- Pd12Hf3Mg (P4/mmm, #123), neutral point defect V_Hf (site 2 of 2), periodic cell with 32 atoms: OFR2 (remark: doubtful) mean density of states in a window of roughly ±0.4 eV centred on E_F 0.658 states/eV per atom
- irarsite (IrAsS) (P213): rSCAN (remark: doubtful: it includes the strain energy of another functional's geometry) E_form -0.70 eV/atom